Computed values

1. Ag-Sn compound AgSn [P-6m2, No. 187], same cell size and shape as AgAl: GGA-PBEsol N(E) within ~0.2 eV of E_F 0.332 states/eV per atom, mean Fermi speed 13.30 10⁵ m/s
2. Fe-Co-Mn-Ni compound FeCoMnNi [Pmmm, No. 47]: GGA-PBEsol N(E) within ~0.2 eV of E_F 1.401 states/eV per atom, mean Fermi speed 2.450 10⁵ m/s, spin polarization near E_F 37.70 %, maximum site-projected spin moment 1.648 μ_B